* reaction Mo(PhEt)2* → Mo(cyclo[C(CHCH3)CHCHCHCHCH])(PhEt)* + H* on Mo(110) precovered with 9.1 O per nm², 1.75 nm² cell, PhEt: ethylbenzene: harmonic transition-state theory on RPBE//rev-vdW-DF2 (remark: any barrier to entering the layer is left out) log10 of the reaction probability per collision from the gas (300 °C, if the layer doesn't block it) -20.8
* amorphous In-Zn oxide (In:Zn = 1:1), In atom (neighbours O at 2.08, 2.12, 2.12, 2.13 and 2.25 Å; nearest metal In at 3.20 Å; 4.37 Å from the defect) at an O vacancy (charge +1; the missing O was bonded to 3 In; nearest metals In at 2.2 Å, In at 2.2 Å, In at 2.4 Å, Zn at 3.2 Å and Zn at 3.4 Å): LAK on r²SCAN geometries (remark: not checked against measurements; a learned potential made the glass; it may ionize in a larger cell; the isotropic part lacks core polarization; this form is never the stable one in HSE06) isotropic ¹¹⁵In hyperfine coupling 80.0 MHz, principal ¹¹⁵In hyperfine value (smallest in size) 77.0 MHz, principal ¹¹⁵In hyperfine value (middle in size) 78.0 MHz, principal ¹¹⁵In hyperfine value (largest in size) 86.0 MHz
* bare p(2×2) buckled-dimer (100) surface of silicon modified by adding 3.4 HF per square nanometer, recoil ejection of SiF from the surface, center-of-mass impulse on SiF along the outward normal, with its Si atom 1.51 Å below the highest atom and 3 Si-Si bonds to the substrate, cell area 1.18 nm², T = 0 K: r2SCAN meta-GGA mean length of its Si-Si bonds to the surface (before the kick) 2.37 Å, Si-F bond length within the group (before the kick) 1.62 Å, total Bader charge of the group (before the kick) -0.08 e
* substrate-free HfO<sub>2</sub> film 6 cation layers thick, cut parallel to the (010) plane of the monoclinic P21/c crystal, 26 Å² surface cell with 2 O chemisorbed on each side of the slab in a peroxide configuration: r²SCAN+rVV10 (remark: not checked against measurements; the k-mesh can miss a band edge) electron affinity (from the bulk band edge, mean of both faces) 3.60 eV